DFT results

Within DFT-r2SCAN, K3FeO2 (P41212) is found to have a vibrational free energy (50 K) of 35 meV/atom, a vibrational free energy (100 K) of 30 meV/atom, a vibrational free energy (200 K) of 8 meV/atom, a vibrational free energy (298 K) of -24 meV/atom, a vibrational free energy (600 K) of -164 meV/atom and a vibrational free energy (1000 K) of -408 meV/atom.
Within r2SCAN + SOC, conduction electrons in AgZnInSe3 (Cm, monoclinic) (remark: The undoped crystal's own electrons and holes change the coefficient by 10 μV/K or more up to 10¹⁸ per cm³ at 600 K and up to 10¹⁸ at 900 K, and the second set's often at heavier doping and lower temperature too. Those values hang on the gap, and on giving electrons and holes the same relaxation time. r2SCAN usually makes a gap too narrow. HSE06 gives these bands a gap of 0.93 eV) is found to have a highest power factor over relaxation time (300 K) of 1.1 ×10¹⁰ W/(m K² s), a highest power factor over relaxation time (600 K) of 3.0 ×10¹⁰ W/(m K² s) and a highest power factor over relaxation time (900 K) of 5.5 ×10¹⁰ W/(m K² s).